First-principles data

1. decomposition of CH3CHCH2* into CH3CHCH* and H* over the Mo/Si-terminated (110) facet of MoSi2 in its tetragonal phase: harmonic transition-state theory on rev-vdW-DF2 (remark: this method missed its lab check on barriers) log10 of the forward rate constant in s⁻¹ (200 °C) 8.2, log10 of the forward rate constant in s⁻¹ (300 °C) 9.1, log10 of the forward rate constant in s⁻¹ (400 °C) 9.8, log10 of the backward rate constant in s⁻¹ (300 °C, per site at unit coverages) 9.1, log10 of the reaction probability per collision from the gas (300 °C) 0.0
2. the reaction CH3OH* + Cl* → CH3O* + HCl* on W(110): RPBE//rev-vdW-DF2 activation barrier from the separately adsorbed reactants 1.24 eV
3. TaMoN (space group P4/nmm, tetragonal): r2SCAN + spin-orbit coupling (remark: not checked against measurements; the lattice has imaginary phonons at 295 K in one or more functionals) Fermi surface area summed over both spins 22.2 Å⁻², mean Fermi velocity 8.13 ×10⁵ m/s, density of states at the Fermi level 0.219 states/(eV atom)
4. amorphous mixed oxide of indium, gallium and zinc in the atomic proportions 1:3:2, O atom (of a hydroxyl; neighbours Zn at 2.03 Å (which has 5 O), In at 2.11 Å (6 O), Zn at 2.23 Å (6 O); H at 0.967 Å; 0.97 Å from the defect) at interstitial H (charge +1; as a hydroxyl; nearest metals Zn at 2.4 Å, In at 2.4 Å, Zn at 2.5 Å, Zn at 2.7 Å and Zn at 2.7 Å): LAK with a full core hole on r2SCAN geometries (remark: such values missed their lab check; a learned potential made the glass) shift of the onset of the O K-edge absorption (relative to the same atom without the defect) 1.53 eV, shift of the centroid of the O K-edge absorption (relative to the same atom without the defect) 0.80 eV
5. perovskite CaTiO3 with 3 Hf for Ti in 8 formula units, one quasi-random cell, stress-free, space group P1: GGA-PBEsol (remark: not checked against measurements) lowest zone-center optical phonon (40-atom cell, no LO-TO splitting) 81 cm-1, highest zone-center optical phonon (40-atom cell, no LO-TO splitting) 817 cm-1
6. zircon-type hafnium silicate, aluminum interstitial, with the pure elements as reservoirs: r2SCAN with HSE06 band edges (remark: a lower state may be missing; an unsure finite-size correction; not checked against measurements) formation energy with Fermi level in mid gap 1.28 eV, most stable charge with Fermi level in mid gap 3 e
7. β-silicon nitride (space group P63/m, hexagonal), boron interstitial: G₀W₀@r2SCAN + r2SCAN relaxation energies (remark: a lower state may be missing; the guest may have taken a host atom's site; the host's gap may be too narrow; not converged with the cell's size; not checked against measurements) transition level above valence band (+2/+1) 1.67 eV, transition level above valence band (+1/0) 3.85 eV
8. a-InGaZnO4 (cooling rate 270 K/ps), Zn atom (bonded to 4 O; 2.97 Å from the defect) at an O vacancy (charge +2; the missing O was bonded to 1 In and 2 Ga; nearest metals Ga at 2.1 Å, In at 2.2 Å, Ga at 2.4 Å, Zn at 3.0 Å and Ga at 3.0 Å): LAK on r2SCAN geometries (remark: such values missed their lab check; a learned potential made the glass; includes a lasting rearrangement of the glass) quadrupole coupling C_Q of ⁶⁷Zn 10.0 MHz
9. α-cristobalite SiO2(101) slab terminated by single silanols at a coverage of 4.9 nm⁻², reaction O-H* + RuO4 → O-RuO3(OH)*, 1.63 nm² cell: r2SCAN+rVV10 length of the new H-O bond in the product 0.98 Å, length of the new Ru-O bond in the product 2.02 Å
10. trifluoroacetylacetone (enol) adsorbed on bare Si(100), with buckled dimers (p(2×2)), coverage 0.85 per nm², intact: r2SCAN+rVV10 (remark: this method missed its lab check) adsorption energy (negative if bound) -2.96 eV
11. the reaction acac* + CH3OH* → Hacac* + CH3O* on Mo(321), Hacac: acetylacetone (enol), acac: acetylacetonate: harmonic transition-state theory on RPBE//rev-vdW-DF2 log10 of the forward rate constant in s⁻¹ (200 °C, per site at unit coverages) 6.7, log10 of the forward rate constant in s⁻¹ (300 °C, per site at unit coverages) 7.7, log10 of the forward rate constant in s⁻¹ (400 °C, per site at unit coverages) 8.4, log10 of the backward rate constant in s⁻¹ (300 °C, per site at unit coverages) 1.6
12. (Mg, Si)-codoped w-AlN with Mg on 16.7% and Si on 16.7% of cation sites, (0001) film at -1% biaxial strain, one quasi-random Al32Mg8Si8N48 cell, single domain: r2SCAN+rVV10 (remark: not checked against measurements) elastic constant C11 394 GPa, elastic constant C12 148 GPa, elastic constant C13 107 GPa, elastic constant C33 375 GPa, elastic constant C44 110 GPa
13. an isolated pair of neutral Tc and Bi atoms, lowest electronic state found, the interaction energy over the bare nuclei's repulsion: scalar-relativistic r2SCAN (remark: not checked against measurements; r2SCAN's free Tc atom has a configuration that isn't the lowest in CCSD(T); lacks spin-orbit coupling, which matters here) screening function (2 Å apart) 8.94e-05, screening function (2.2 Å apart) -3.23e-05, screening function (2.4 Å apart) -8.72e-05
14. fourth transition state in the aqueous cleavage of the Si-O bond of SiF3-OSiH3 (a cluster model of SiO2) by water (helped by HF), 3 further explicit waters, etchant at 1 mol/L, associative path; at this point: Si-O breaks: ωB97M-V/SMD//B3LYP-D4 Si-O Wiberg bond order (bond to the leaving group) 0.13, intrinsic atomic orbital charge on the central Si 2.08 e, intrinsic atomic orbital charge on the leaving O -0.89 e
15. polar orthorhombic HfO2 (space group Pca2₁), (011) film at +2% biaxial strain: r2SCAN+rVV10 effective coordination number of Hf 6.7, mean bond length of Hf 2.141 Å, effective coordination number of O 3.4, mean bond length of O 2.141 Å
16. complex of a regular Si–Si bond and added H close to the Si(001)–SiO2 interface (structural model 3), 1.6 Å into the Si from interface 1: r²SCAN (remark: one site in one model; the passivant doesn't stay bonded at the defect; the defect moves or rebonds away from this site; this method missed its lab check) Si-H bond length (charge state 0) 1.460 Å, harmonic Si-H stretch wavenumber (charge state 0) 2340 cm-1, anharmonic Si-H stretch wavenumber (charge state 0) 2278 cm-1, harmonic Si-D stretch wavenumber (charge state 0) 1683 cm-1, anharmonic Si-D stretch wavenumber (charge state 0) 1651 cm-1